Calculations on monoclinic ordered InTe₀.₅Se₀.₅ (No. 8) with optB88-vdW (remark: doubtful: it relaxed to a cell whose proportions differ from the given one's by over 8%) yield a lowest Γ-point phonon frequency excluding acoustic modes (imaginary reported as negative) of 49.36 1/cm.